Calculated properties

## HfO3Sr (R-3c), substitutional Sb impurity at the Hf site (SbHf), 1 in every 6 substituted
r2SCAN+D3(BJ) results
net spin moment of the cell: 1 μB
largest spin moment on one atom: 0.224 μB

## half-Heusler TiPtGe (F-43m), Te substituting for Ge, 25% Te
MS2 results
remark: doubtful: the moment doesn't fit the electron count, so bands are partly filled on this k-mesh
net spin moment of the cell: 1.899 μB
largest spin moment on one atom: 0.442 μB

## RuSn (Pm-3m), neutral Sn monovacancy (VSn), simulation box of 32 atoms
r²SCAN results
net spin moment of the cell: 0.000 μB
largest spin moment on one atom: 0.000 μB

## Pb2Sn2SSe3 (P4mm), Bi substituting for Se (site 2 of 3), 1 in 12
r²SCAN results
remark: doubtful
net spin moment of the cell: 0.442 μB
largest spin moment on one atom: 0.082 μB

## HfZrS3Te (P2/m), Sb substituting for Hf (4-fold site), 1 in 4
rVV10 results
remark: doubtful
net spin moment of the cell: 0.341 μB
largest spin moment on one atom: 0.051 μB

## Li2HgBr4 (P-42m), In substituting for Hg, 1 in 4
GGA-PBEsol results
net spin moment of the cell: 0.926 μB
largest spin moment on one atom: 0.254 μB

## Cu2MgO4 (I41/amd), neutral interstitial H (H(i)), simulation box of 28 atoms
N12 results
remark: doubtful: the moment doesn't fit the electron count, so bands are partly filled on this k-mesh
net spin moment of the cell: 0.556 μB
largest spin moment on one atom: 0.155 μB

## B3 BeTe, substitutional Rh impurity at the Be site (RhBe), 1 in every 27 substituted
TASK results
net spin moment of the cell: 2.992 μB
largest spin moment on one atom: 1.539 μB

## Hf5N4O6Zr (Cm), substitutional F impurity at the O site (FO) (site 2 of 6), 8.33% F-doped
r²SCAN results
remark: doubtful
net spin moment of the cell: 0.166 μB
largest spin moment on one atom: 0.031 μB

## hexagonal GeSb4Te7 (P-3m1), Pd substituting for Sb (site 2 of 2), 1 in 16
r2SCAN+rVV10 results
remark: doubtful: the moment doesn't fit the electron count, so bands are partly filled on this k-mesh
net spin moment of the cell: 1.199 μB
largest spin moment on one atom: 0.429 μB

## AsCsP2Zn4 (P4/mmm), neutral As monovacancy (VAs), simulation box of 32 atoms
r²SCAN results
remark: doubtful
net spin moment of the cell: 1 μB

## Cd2SeTe5Zn4 (P3m1), neutral Cd monovacancy (VCd) (site 2 of 2), simulation box of 36 atoms
GGA-PBEsol results
remark: doubtful: the moment doesn't fit the electron count, so bands are partly filled on this k-mesh
net spin moment of the cell: 0.519 μB
largest spin moment on one atom: 0.057 μB